## cubic Ra2LaOsO6 (Fm-3m)
r2SCAN results
lattice parameter along the a axis: 8.682 Å
D_calc: 8.903 g/cc
mean nearest-neighbor separation: 2.238 Å
shortest bond length from Os to its first coordination sphere: 1.981 Å
distance from osmium to the furthest atom in its first coordination sphere: 1.981 Å

## β-GaN, -2.4% uniaxial strain along [110], other dimensions held
PBEsol results
calculated band gap E_g: 1.75 eV
expt.: unstrained GaN (zincblende, F-43m): band gap 3.3 eV (0 K)